DFT results

crystal & symmetry & functional & shear modulus [GPa] & Young's modulus [GPa] \\
\hline
Al3Ca2Si & R-3m, rhombohedral & r²SCAN & 50 & 120 \\
tetragonal spinel Zn2GeO4 & - & r²SCAN & 78 & 205 \\
SnNb15C8 & Cm, monoclinic & r²SCAN & 112 & 287 \\
Y4N2Te2S & C2/m & r²SCAN & 36 & 92 \\
NbSc2N3 & I4/mmm, tetragonal & r²SCAN & 179 & 434 \\
Th2SiCl2 & P-3m1, trigonal & r²SCAN+D4 & 18 & 45 \\
CdCu2SiSe2S2 & C2, monoclinic & r²SCAN+rVV10 & 28 & 75 \\
LiRbHPO3 & C2, monoclinic & r²SCAN+rVV10 & 16 & 42 \\
Ta8Zn & I4/mmm & r²SCAN+rVV10 & 56 & 154 \\
L12 TiPd3 & Pm-3m & r²SCAN & 93 & 241 \\
AlZn2Ag2 & C2/c, monoclinic & r²SCAN & 43 & 113 \\
Y5Ge4 & Pnma & GGA-PBEsol & 34 & 90 \\